SevenNet-l3i5 (machine-learned potential) predicts that Ba2SrCaSe3S (C2/m) (C2/m order with 42% unlike pairs) has a formation energy from the elements of -2.0 eV atom⁻¹.

DFT-LDA predicts that trigonal Ga₈P₄As₃Sb (P3m1) has a formation energy from the elements of -0.3 eV atom⁻¹.

HSE06 hybrid DFT gives tetragonal Sn₂InCo₄Sb (I4/mmm) a formation energy from the elements of 0.6 eV atom⁻¹.

PET-OMat-S (machine-learned potential) predicts that rhombohedral Cd₇S₅SeTe (R3m) has a formation energy from the elements of -0.6 eV atom⁻¹.